Compound	Case	Theory	Remark	Lower limit of log10 of the uptake rate on Ru(0001) over that on SiOCH (250 °C)	Lower limit of log10 of the uptake rate on Ru(0001) over that on SiOCH (350 °C)	Upper limit of log10 of the uptake rate on Ru(0001) over that on SiOCH (250 °C)	Upper limit of log10 of the uptake rate on Ru(0001) over that on SiOCH (350 °C)
bare Ru(0001) versus methylated amorphous SiO2 (a model of SiOCH), with 2.8 Si-CH3 and 1.4 OH per nm²	initial uptake of tricarbonyl(trimethylenemethane)ruthenium after the inhibitor 3-hexyne (100 Pa; a full layer wherever it stays), precursor at 10 Pa	transition-state theory on optB88-vdW//r2SCAN+rVV10 (no better than guessing on published processes)	r2SCAN+rVV10 missed its lab check on sticking probabilities; first steps on ideal surfaces, not a film's selectivity; one patch of a glass that a learned potential made; the limits are for a further step that takes 1 s or no time; the slab may have a lower form; this approach missed its lab check on selectivity; uptake on Ru(0001) is rough; uptake on SiOCH may be too low	-11.3	-9.6	-9.6	-6.1